Relaxed structures from a DFT study of these cases:
- a 2-atom Mg cluster on bare Si(100), with buckled dimers (p(2×2))
- a single Mg adatom on bare Si(100), with buckled dimers (p(2×2))
- a 3-atom Mg cluster on bare Si(100), with buckled dimers (p(2×2))
- a 4-atom Mg cluster on bare Si(100), with buckled dimers (p(2×2))
- a 5-atom Mg cluster on bare Si(100), with buckled dimers (p(2×2))
- a 6-atom Mg cluster on bare Si(100), with buckled dimers (p(2×2))

They can include metastable forms and reference structures, such as a clean host or a free molecule. Learned potentials proposed many of the starting structures, and made any amorphous part.

A slab (H16Mg6Si56), relaxed in r2SCAN+rVV10 with the first 32 atoms held:
78
Lattice="10.8715 0 0 0 10.8715 0 0 0 27.7" pbc="T T F"
H 0.814 0.798 2.007
H 6.227 0.815 2
H 1.92 1.904 2.007
H 7.338 1.927 2
H 3.515 3.532 2.007
H 8.969 3.509 2
H 4.622 4.638 2.007
H 10.08 4.621 2
H 6.25 6.233 2.007
H 0.791 6.251 2
H 7.356 7.34 2.007
H 1.903 7.362 2
H 3.533 8.945 2
H 8.951 8.968 2.007
H 4.644 10.056 2
H 10.057 10.074 2.007
Si 0 0 2.928
Si 5.436 0 2.928
Si 2.718 2.718 2.928
Si 8.154 2.718 2.928
Si 0 5.436 2.928
Si 5.436 5.436 2.928
Si 2.718 8.154 2.928
Si 8.154 8.154 2.928
Si 4.077 1.359 4.287
Si 9.513 1.359 4.287
Si 1.359 4.077 4.287
Si 6.795 4.077 4.287
Si 4.077 6.795 4.287
Si 9.513 6.795 4.287
Si 1.359 9.513 4.287
Si 6.795 9.513 4.287
Si 5.459 2.695 5.646
Si 10.835 2.746 5.642
Si 8.161 5.409 5.63
Si 0.044 8.126 5.648
Si 5.404 8.178 5.646
Si 2.735 10.858 5.633
Si 8.146 0.013 5.651
Si 2.698 5.472 5.658
Si 1.345 1.357 6.901
Si 4.082 4.086 6.924
Si 6.785 6.784 6.904
Si 9.544 9.508 6.92
Si 6.783 1.34 7.08
Si 9.508 4.102 7.072
Si 1.389 6.822 7.121
Si 4.047 9.51 7.074
Si 2.701 2.73 8.202
Si 8.188 8.112 8.178
Si 5.431 5.436 8.268
Si 0.044 10.852 8.25
Si 8.146 2.713 8.465
Si 10.852 5.477 8.469
Si 5.409 10.84 8.481
Si 2.723 8.219 8.571
Si 6.869 9.321 9.633
Si 9.632 1.28 9.682
Si 3.914 1.421 9.699
Si 1.293 3.942 9.679
Si 9.415 6.87 9.735
Si 6.738 4.188 9.769
Si 4.251 6.844 9.804
Si 1.293 9.67 9.87
Si 3.275 4.849 10.46
Si 8.604 10.353 10.89
Mg 6.873 1.527 10.956
Si 4.85 3.248 11.022
Si 10.381 8.615 11.039
Si 0.359 2.318 11.123
Si 7.833 5.803 11.132
Si 6.087 7.575 11.144
Si 2.179 0.609 11.184
Mg 9.062 3.623 12.232
Mg 4.334 1.128 12.636
Mg 6.333 9.712 12.628
Mg 9.437 9.271 13.373
Mg 8.034 1.023 13.582

A slab (H16Mg6Si56), relaxed in r2SCAN+rVV10 with the first 32 atoms held:
78
Lattice="10.8715 0 0 0 10.8715 0 0 0 27.7" pbc="T T F"
H 0.814 0.798 2.007
H 6.227 0.815 2
H 1.92 1.904 2.007
H 7.338 1.927 2
H 3.515 3.532 2.007
H 8.969 3.509 2
H 4.622 4.638 2.007
H 10.08 4.621 2
H 6.25 6.233 2.007
H 0.791 6.251 2
H 7.356 7.34 2.007
H 1.903 7.362 2
H 3.533 8.945 2
H 8.951 8.968 2.007
H 4.644 10.056 2
H 10.057 10.074 2.007
Si 0 0 2.928
Si 5.436 0 2.928
Si 2.718 2.718 2.928
Si 8.154 2.718 2.928
Si 0 5.436 2.928
Si 5.436 5.436 2.928
Si 2.718 8.154 2.928
Si 8.154 8.154 2.928
Si 4.077 1.359 4.287
Si 9.513 1.359 4.287
Si 1.359 4.077 4.287
Si 6.795 4.077 4.287
Si 4.077 6.795 4.287
Si 9.513 6.795 4.287
Si 1.359 9.513 4.287
Si 6.795 9.513 4.287
Si 8.12 0.019 5.646
Si 5.46 2.679 5.646
Si 10.85 2.746 5.641
Si 8.178 5.418 5.641
Si 2.695 5.453 5.641
Si 0.023 8.125 5.641
Si 5.413 8.193 5.645
Si 2.753 10.853 5.646
Si 1.381 1.377 6.907
Si 4.063 4.051 6.908
Si 6.81 6.82 6.907
Si 9.492 9.494 6.908
Si 6.766 1.325 7.108
Si 9.5 4.067 7.079
Si 1.374 6.804 7.079
Si 4.107 9.545 7.108
Si 0.001 -0.001 8.15
Si 5.437 5.435 8.15
Si 2.735 2.7 8.271
Si 8.138 8.169 8.271
Si 8.129 2.692 8.47
Si 0.001 5.435 8.454
Si 2.745 8.178 8.469
Si 5.437 -0.001 8.613
Si 9.571 1.204 9.643
Si 6.643 4.134 9.644
Si 4.232 6.736 9.644
Si 1.305 9.667 9.643
Si 1.422 4.013 9.712
Si 9.452 6.856 9.712
Si 3.966 1.472 9.858
Si 6.908 9.398 9.86
Si 0.404 2.254 10.937
Si 3.176 5.035 10.94
Si 7.699 5.833 10.941
Si 10.472 8.615 10.936
Si 2.138 0.556 11.07
Si 4.877 3.304 11.068
Si 5.997 7.566 11.07
Si 8.738 10.313 11.07
Mg 9.836 4.391 12.103
Mg 1.04 6.477 12.103
Mg 9.055 1.515 12.561
Mg 6.957 3.602 12.556
Mg 3.919 7.264 12.558
Mg 1.824 9.353 12.558

A slab (H16Mg6Si56), relaxed in r2SCAN+rVV10 with the first 32 atoms held:
78
Lattice="10.8715 0 0 0 10.8715 0 0 0 27.7" pbc="T T F"
H 0.814 0.798 2.007
H 6.227 0.815 2
H 1.92 1.904 2.007
H 7.338 1.927 2
H 3.515 3.532 2.007
H 8.969 3.509 2
H 4.622 4.638 2.007
H 10.08 4.621 2
H 6.25 6.233 2.007
H 0.791 6.251 2
H 7.356 7.34 2.007
H 1.903 7.362 2
H 3.533 8.945 2
H 8.951 8.968 2.007
H 4.644 10.056 2
H 10.057 10.074 2.007
Si 0 0 2.928
Si 5.436 0 2.928
Si 2.718 2.718 2.928
Si 8.154 2.718 2.928
Si 0 5.436 2.928
Si 5.436 5.436 2.928
Si 2.718 8.154 2.928
Si 8.154 8.154 2.928
Si 4.077 1.359 4.287
Si 9.513 1.359 4.287
Si 1.359 4.077 4.287
Si 6.795 4.077 4.287
Si 4.077 6.795 4.287
Si 9.513 6.795 4.287
Si 1.359 9.513 4.287
Si 6.795 9.513 4.287
Si 8.143 0.014 5.639
Si 10.852 2.732 5.635
Si 8.167 5.418 5.635
Si 2.691 5.472 5.649
Si 5.414 8.17 5.637
Si 2.735 10.853 5.642
Si 5.439 2.713 5.654
Si 0.045 8.119 5.652
Si 1.353 1.354 6.925
Si 4.064 4.108 6.945
Si 6.785 6.789 6.918
Si 9.535 9.513 6.909
Si 6.781 1.347 7.059
Si 9.534 4.096 7.051
Si 1.392 6.806 7.128
Si 4.042 9.472 7.068
Si 2.687 2.744 8.234
Si 8.204 8.117 8.186
Si 0.052 10.817 8.244
Si 5.419 5.464 8.271
Si 8.158 2.728 8.425
Si 5.403 10.828 8.446
Si 10.863 5.44 8.478
Si 2.743 8.178 8.577
Si 9.611 1.247 9.674
Si 3.909 1.421 9.712
Si 1.382 3.986 9.748
Si 6.715 4.175 9.73
Si 9.471 6.896 9.707
Si 6.879 9.311 9.687
Si 4.237 6.774 9.846
Si 1.242 9.565 9.83
Mg 6.834 1.248 10.491
Si 3.21 4.934 10.889
Si 8.835 10.119 10.91
Si 4.887 3.229 11.046
Si 7.763 5.882 11.012
Si 2.153 0.504 11.113
Si 0.388 2.256 11.081
Si 6.03 7.64 11.207
Si 10.527 8.425 11.19
Mg 9.273 4.04 12.066
Mg 4.263 0.843 12.563
Mg 9.141 1.2 12.634
Mg 6.611 9.87 12.566
Mg 6.614 2.655 13.092

A slab (H16Mg6Si56), relaxed in PBEsol with the first 32 atoms held:
78
Lattice="10.8715 0 0 0 10.8715 0 0 0 27.7" pbc="T T F"
H 0.814 0.798 2.007
H 6.227 0.815 2
H 1.92 1.904 2.007
H 7.338 1.927 2
H 3.515 3.532 2.007
H 8.969 3.509 2
H 4.622 4.638 2.007
H 10.08 4.621 2
H 6.25 6.233 2.007
H 0.791 6.251 2
H 7.356 7.34 2.007
H 1.903 7.362 2
H 3.533 8.945 2
H 8.951 8.968 2.007
H 4.644 10.056 2
H 10.057 10.074 2.007
Si 0 0 2.928
Si 5.436 0 2.928
Si 2.718 2.718 2.928
Si 8.154 2.718 2.928
Si 0 5.436 2.928
Si 5.436 5.436 2.928
Si 2.718 8.154 2.928
Si 8.154 8.154 2.928
Si 4.077 1.359 4.287
Si 9.513 1.359 4.287
Si 1.359 4.077 4.287
Si 6.795 4.077 4.287
Si 4.077 6.795 4.287
Si 9.513 6.795 4.287
Si 1.359 9.513 4.287
Si 6.795 9.513 4.287
Si 8.119 0.019 5.643
Si 5.462 2.677 5.641
Si 10.85 2.75 5.637
Si 8.179 5.421 5.639
Si 2.693 5.451 5.639
Si 0.022 8.123 5.637
Si 5.41 8.196 5.641
Si 2.752 10.853 5.643
Si 1.383 1.383 6.902
Si 4.06 4.044 6.902
Si 6.811 6.828 6.902
Si 9.489 9.49 6.901
Si 6.766 1.326 7.101
Si 9.502 4.072 7.074
Si 1.37 6.801 7.074
Si 4.105 9.547 7.101
Si 0 0.001 8.132
Si 5.435 5.437 8.13
Si 2.738 2.697 8.275
Si 8.134 8.176 8.274
Si 8.132 2.7 8.452
Si 0 5.436 8.46
Si 2.739 8.174 8.453
Si 5.436 0.001 8.597
Si 9.566 1.208 9.62
Si 6.64 4.133 9.62
Si 4.231 6.741 9.622
Si 1.306 9.666 9.621
Si 1.427 4.014 9.721
Si 9.445 6.86 9.72
Si 6.897 9.409 9.848
Si 3.976 1.464 9.851
Si 0.43 2.213 10.913
Si 3.217 5.019 10.924
Si 7.653 5.856 10.922
Si 10.44 8.66 10.912
Si 8.72 10.342 11.049
Si 2.151 0.532 11.052
Si 4.899 3.294 11.053
Si 5.974 7.581 11.05
Mg 9.844 4.394 11.835
Mg 1.028 6.48 11.84
Mg 9.117 1.539 12.541
Mg 6.996 3.639 12.524
Mg 3.874 7.248 12.521
Mg 1.741 9.338 12.546

A slab (H16Mg6Si56), relaxed in rev-vdW-DF2 with the first 32 atoms held:
78
Lattice="10.8715 0 0 0 10.8715 0 0 0 27.7" pbc="T T F"
H 0.814 0.798 2.007
H 6.227 0.815 2
H 1.92 1.904 2.007
H 7.338 1.927 2
H 3.515 3.532 2.007
H 8.969 3.509 2
H 4.622 4.638 2.007
H 10.08 4.621 2
H 6.25 6.233 2.007
H 0.791 6.251 2
H 7.356 7.34 2.007
H 1.903 7.362 2
H 3.533 8.945 2
H 8.951 8.968 2.007
H 4.644 10.056 2
H 10.057 10.074 2.007
Si 0 0 2.928
Si 5.436 0 2.928
Si 2.718 2.718 2.928
Si 8.154 2.718 2.928
Si 0 5.436 2.928
Si 5.436 5.436 2.928
Si 2.718 8.154 2.928
Si 8.154 8.154 2.928
Si 4.077 1.359 4.287
Si 9.513 1.359 4.287
Si 1.359 4.077 4.287
Si 6.795 4.077 4.287
Si 4.077 6.795 4.287
Si 9.513 6.795 4.287
Si 1.359 9.513 4.287
Si 6.795 9.513 4.287
Si 10.85 2.746 5.649
Si 0.022 8.126 5.649
Si 8.119 0.02 5.656
Si 5.459 2.679 5.655
Si 8.177 5.419 5.65
Si 2.695 5.453 5.65
Si 5.412 8.194 5.655
Si 2.753 10.853 5.656
Si 1.381 1.378 6.924
Si 4.063 4.051 6.926
Si 6.809 6.822 6.926
Si 9.49 9.494 6.925
Si 6.763 1.325 7.126
Si 9.498 4.066 7.094
Si 1.374 6.807 7.093
Si 4.108 9.547 7.126
Si 0 0.001 8.175
Si 5.436 5.437 8.176
Si 2.738 2.697 8.298
Si 8.133 8.175 8.298
Si 8.126 2.692 8.493
Si 0 5.436 8.471
Si 2.745 8.18 8.493
Si 5.436 0.001 8.643
Si 9.561 1.202 9.676
Si 1.421 4.017 9.733
Si 6.641 4.131 9.678
Si 4.229 6.742 9.678
Si 9.451 6.856 9.734
Si 1.31 9.671 9.675
Si 3.964 1.472 9.9
Si 6.907 9.401 9.9
Si 0.387 2.268 10.968
Si 3.162 5.051 10.979
Si 7.708 5.822 10.979
Si 10.484 8.605 10.968
Si 2.126 0.562 11.119
Si 4.872 3.313 11.113
Si 5.998 7.56 11.113
Si 8.745 10.311 11.119
Mg 9.838 4.396 12.188
Mg 1.032 6.477 12.188
Mg 6.941 3.591 12.646
Mg 3.929 7.28 12.647
Mg 9.046 1.501 12.652
Mg 1.826 9.372 12.651

A slab (H16Mg6Si56), relaxed in PBEsol with the first 32 atoms held:
78
Lattice="10.8715 0 0 0 10.8715 0 0 0 27.7" pbc="T T F"
H 0.814 0.798 2.007
H 6.227 0.815 2
H 1.92 1.904 2.007
H 7.338 1.927 2
H 3.515 3.532 2.007
H 8.969 3.509 2
H 4.622 4.638 2.007
H 10.08 4.621 2
H 6.25 6.233 2.007
H 0.791 6.251 2
H 7.356 7.34 2.007
H 1.903 7.362 2
H 3.533 8.945 2
H 8.951 8.968 2.007
H 4.644 10.056 2
H 10.057 10.074 2.007
Si 0 0 2.928
Si 5.436 0 2.928
Si 2.718 2.718 2.928
Si 8.154 2.718 2.928
Si 0 5.436 2.928
Si 5.436 5.436 2.928
Si 2.718 8.154 2.928
Si 8.154 8.154 2.928
Si 4.077 1.359 4.287
Si 9.513 1.359 4.287
Si 1.359 4.077 4.287
Si 6.795 4.077 4.287
Si 4.077 6.795 4.287
Si 9.513 6.795 4.287
Si 1.359 9.513 4.287
Si 6.795 9.513 4.287
Si 5.429 2.722 5.629
Si 10.86 2.735 5.636
Si 8.166 5.427 5.636
Si 5.411 8.177 5.641
Si 2.737 10.851 5.641
Si 8.161 10.861 5.629
Si 2.681 5.474 5.651
Si 0.042 8.113 5.65
Si 1.357 1.353 6.928
Si 4.057 4.101 6.932
Si 6.785 6.795 6.928
Si 9.539 9.489 6.933
Si 6.772 1.334 6.979
Si 9.546 4.113 7.041
Si 1.389 6.824 7.134
Si 4.04 9.478 7.072
Si 2.676 2.757 8.235
Si 5.375 5.494 8.249
Si 8.192 8.11 8.235
Si 0.059 10.812 8.249
Si 8.14 2.703 8.326
Si 5.431 10.866 8.395
Si 0.007 5.44 8.514
Si 2.739 8.175 8.577
Si 9.588 1.268 9.632
Si 6.704 4.154 9.631
Si 3.958 1.426 9.669
Si 6.864 9.395 9.667
Si 1.497 4.037 9.806
Si 4.125 6.681 9.836
Si 9.474 6.932 9.806
Si 1.246 9.563 9.837
Mg 6.782 1.346 10.646
Mg 9.507 4.087 10.717
Si 0.498 2.169 11.038
Si 4.779 3.37 10.961
Si 7.598 5.942 11.04
Si 8.805 10.213 10.962
Si 2.251 0.485 11.077
Si 5.916 7.69 11.071
Si 3.083 5.071 11.262
Si 10.506 8.521 11.256
Mg 4.395 1.058 12.485
Mg 9.199 1.562 12.47
Mg 6.99 3.765 12.471
Mg 6.485 9.825 12.483
